Calculated properties

formula	functional	remark	result
BaGeO3/SrHfO3 heterojunction, (001) orientation, at the in-plane lattice constant of NdScO3	a dielectric-dependent hybrid with spin–orbit coupling	-	valence band offset ΔE_v (positive if lower in SrHfO3) 0.585 eV; computed band gap of BaGeO3 1.828 eV; computed band gap of SrHfO3 6.321 eV
PdGa5/4H-SiC(0001)	r2SCAN	-	interfacial energy 1.40 J/m2
P-3m1 PtSe2(0001) on Pnma SrV2O6(100)	r2SCAN+rVV10	-	minimum interfacial distance 2.90 Å; interfacial dipole shift -1.36 eV
Y5Si3 on Si(001), with segregated P	r2SCAN with HSE06 band edges	this method failed its lab check	Schottky barrier to the conduction band 0.11 eV; Schottky barrier to the valence band 1.01 eV
Pnma Cr3C(010) on P4mm BaTiO3(110)	r2SCAN+rVV10 with HSE06 band edges	this method failed a lab check: a barrier's change between two metals on one substrate	Schottky barrier to the conduction band 0.08 eV; Schottky barrier to the valence band 3.20 eV
Ir(001) on C(001) (diamond structure)	r2SCAN+rVV10	this method failed its lab check	interface separation energy 4.39 J/m2; work of adhesion (lesser of the work of separation and twice the metal surface energy) 4.39 J/m2; contact angle (CA) 76 °
NbAu2 on diamond(001)	r2SCAN with HSE06 band edges	this method failed its lab check	Schottky barrier to the conduction band 4.08 eV; Schottky barrier to the valence band 1.22 eV
orthorhombic BaTiO3(010)/cubic Gd2Ti2O7(110) heterojunction	r2SCAN+rVV10 with HSE06 band edges	4f levels left out	valence band offset ΔE_v (positive if lower in Gd2Ti2O7) 0.20 eV; conduction band offset ΔE_c (positive if lower in Gd2Ti2O7) -0.78 eV
Ti/BeTe(110)	r2SCAN	-	interfacial energy 0.12 J/m2
hexagonal LiO(10-10) grown on orthorhombic Ca2Ge(001)	r2SCAN+rVV10	-	work of separation per unit area 2.13 J/m2; minimum interfacial distance 1.93 Å; interfacial dipole shift -0.33 eV
polar orthorhombic hafnia-structured ZrO2(100) covered by Ni(111)	r2SCAN+rVV10	-	equilibrium interfacial distance d_0 1.57 Å
Cr3Si/InAs(100)	r2SCAN with HSE06 band edges	this method failed a lab check: a barrier's change between two contacts on one III–V crystal; this method failed a lab check: a barrier's change between two nitrides or other such compounds on Si or Ge	Schottky barrier to the conduction band -0.51 eV; Schottky barrier to the valence band 0.76 eV
CoSi/Si(100), with segregated Ir	r2SCAN with HSE06 band edges	this method failed its lab check	Schottky barrier to the conduction band 0.66 eV; Schottky barrier to the valence band 0.45 eV
Ta2B/CdS(0001)	r2SCAN with HSE06 band edges	this method failed its lab check	Schottky barrier to the conduction band 0.12 eV; Schottky barrier to the valence band 2.04 eV
cubic Gd3Ga5O12(110)/cubic BaZrO3(110) heterojunction	r2SCAN+rVV10 with HSE06 band edges	4f levels left out	valence band offset ΔE_v (positive if lower in BaZrO3) -0.36 eV; conduction band offset ΔE_c (positive if lower in BaZrO3) 0.16 eV
monoclinic Li3TaO4(010)/orthorhombic BaTiO3(100) heterojunction	r2SCAN+rVV10 with HSE06 band edges	-	valence band offset ΔE_v (positive if lower in BaTiO3) -0.10 eV; conduction band offset ΔE_c (positive if lower in BaTiO3) 2.54 eV
Rh(111) on Ti-ended Ti5Si3(0001) (Mn5Si3 structure)	r2SCAN+rVV10	-	equilibrium interfacial distance d_0 1.05 Å
Zr3Cu4Si2/AlGaSb2(110)	r2SCAN with HSE06 band edges	this method failed its lab check	Schottky barrier to the conduction band 0.31 eV; Schottky barrier to the valence band 0.54 eV
tetragonal Ba2SnO4(001) contacted by tetragonal TiAl(110)	r2SCAN+rVV10 with HSE06 band edges	this method failed a lab check: a barrier's change between two metals on one substrate	Schottky barrier to the conduction band 0.17 eV; Schottky barrier to the valence band 4.25 eV
cubic LaTe(100) grown on tetragonal InGaP2(001) [zincblende (100)]	r2SCAN+rVV10	this method failed a lab check: work of separation	work of separation per unit area 1.15 J/m2
Y2Si2O7(111) covered by Cu(111)	r2SCAN+rVV10	this method failed a lab check: a work of adhesion's change between two substrates	interface separation energy 0.75 J/m2; work of adhesion (lesser of the work of separation and twice the metal surface energy) 0.75 J/m2; contact angle (CA) 127 °
crystalline V3AlN4 gate on amorphous HfO2, interfacial oxygen 7 nm⁻²	r2SCAN	a learned potential made the glass	Φ_m,vac (separated metal slab) 5.604 eV
InAlN (12.5% In)/AlGaN (56.25% Al) heterojunction, (0001) orientation, at the in-plane lattice constant of AlN	HSE06 with spin–orbit coupling	this method failed a lab check: barrier for holes	valence band offset ΔE_v (positive if lower in Al0.5625Ga0.4375N) -0.032 eV
GdSi/Si(100), with segregated Ir	r2SCAN with HSE06 band edges	this method failed its lab check; 4f levels left out	Schottky barrier to the conduction band 0.41 eV; Schottky barrier to the valence band 0.71 eV
RuO2/InAlAs2(110)	r2SCAN with HSE06 band edges	this method failed a lab check: a barrier's change between two contacts on one III–V crystal; this method failed a lab check: a barrier's change between two nitrides or other such compounds on Si or Ge	Schottky barrier to the conduction band 0.76 eV; Schottky barrier to the valence band 0.60 eV
orthorhombic Rb2S3(100)/monoclinic As2Se3(010) heterojunction	r2SCAN+rVV10 with HSE06 band edges	-	valence band offset ΔE_v (positive if lower in As2Se3) 0.58 eV; conduction band offset ΔE_c (positive if lower in As2Se3) 1.01 eV
cubic NdTe(100) grown on cubic K3OI(100)	r2SCAN+rVV10	-	minimum interfacial distance 2.07 Å; interfacial dipole shift 1.90 eV
Al0.75Ga0.25P/AlP on GaP(001)	HSE06 with spin–orbit coupling	-	conduction band offset ΔE_c (positive if lower in Al0.75Ga0.25P) -0.150 eV; valence band offset ΔE_v (positive if lower in AlP) 0.148 eV; computed band gap of Al0.75Ga0.25P 2.206 eV; computed band gap of AlP 2.204 eV
W(110) (Im-3m) grown on monoclinic Y2Si2O7(010)	r2SCAN+rVV10	-	minimum interfacial distance 2.17 Å; interfacial dipole shift 3.19 eV
tetragonal Zr3GeO8(001) grown on orthorhombic ZrO2(100)	r2SCAN+rVV10	-	work of separation per unit area 3.30 J/m2; minimum interfacial distance 2.12 Å; interfacial dipole shift -0.21 eV
trigonal La2O3(0001)/cubic HfO2(111) heterojunction	r2SCAN+rVV10 with HSE06 band edges	-	valence band offset ΔE_v (positive if lower in HfO2) 0.99 eV; conduction band offset ΔE_c (positive if lower in HfO2) 0.83 eV
I-42d CuPN2(101) on R-3m Ba2PCl(10-14)	r2SCAN+rVV10 with HSE06 band edges	-	valence band offset ΔE_v (positive if lower in Ba2PCl) -0.46 eV; conduction band offset ΔE_c (positive if lower in Ba2PCl) 1.02 eV